- Ge, pair made of a substitutional Bi dopant and a substitutional Ga dopant (Bi_Ge–Ga_Ge), global-minimum configuration found for each charge state: HSE06 hybrid DFT isotropic elastic dipole in charge state 0 (positive for lattice expansion) 7.4 eV
- β-SiC, interstitial Co (Co_i), lowest-energy structure on the migration pathway: HSE06 hybrid DFT (remark: not checked against measurements) elastic dipole P at charge +1, Fermi level at the valence band maximum, with Pij = P δij (positive for expansion of the host) 14.3 eV
- ZnTe, Sn substituting for Zn (Sn_Zn), global-minimum configuration found for each charge state: DD-r2SCAN (remark: not checked against measurements) elastic dipole P at charge +1, Fermi level at the valence band maximum, with Pij = P δij (positive for expansion of the host) 8.2 eV
- bcc Fe, substitutional Ta dopant (Ta_Fe): DFT (PBEsol) (remark: the same calculation in RPBE missed its lab check) principal value of the isotropic elastic dipole tensor, P (positive = expansive) 10.4 eV
- ZnSe, Pb substituting for Zn (Pb_Zn), global-minimum configuration found for each charge state: HSE06 hybrid DFT (remark: not checked against measurements) elastic dipole P at charge +1, Fermi level at the valence band maximum, with Pij = P δij (positive for expansion of the host) 9.5 eV
- InP, interstitial In (In_i), global-minimum configuration found for each charge state: DD-r2SCAN elastic dipole P at charge +2, Fermi level at the valence band maximum, with Pij = P δij (positive for expansion of the host) 14.0 eV
- AlAs, Sn substituting for Al (Sn_Al), global-minimum configuration found for each charge state: HSE06 hybrid DFT (remark: not checked against measurements) elastic dipole P at charge +1, Fermi level at the valence band maximum, with Pij = P δij (positive for expansion of the host) 4.5 eV
- GaP, Mg substituting for Ga (Mg_Ga), global-minimum configuration found for each charge state: DD-r2SCAN (remark: not checked against measurements) elastic dipole P at charge -1, Fermi level at the valence band maximum, with Pij = P δij (positive for expansion of the host) 4.0 eV
- zinc-blende BAs, Cr substituting for B (Cr_B), global-minimum configuration found for each charge state: r2SCAN meta-GGA (remark: not checked against measurements) elastic dipole P at charge +1, Fermi level at the valence band maximum, with Pij = P δij (positive for expansion of the host) 13.7 eV
- CdTe, As substituting for Te (As_Te), global-minimum configuration found for each charge state: DD-r2SCAN (remark: not checked against measurements) elastic dipole P at charge -1, Fermi level at the valence band maximum, with Pij = P δij (positive for expansion of the host) -4.2 eV
- Co (space group Fm-3m), substitutional Be dopant (Be_Co): DFT (PBEsol) (remark: the same calculation in RPBE missed its lab check) principal value of the isotropic elastic dipole tensor, P (positive = expansive) -4.0 eV